tristrontium tungstate (Sr3WO6) (R-3), vanadium on the W site, 3a site (0, 0, 0), most favorable growth conditions for the defect by r2SCAN with HSE06 band edges (remark: further charges may be stable) => E_f(q = +1, E_F = E_VBM) 1.20 eV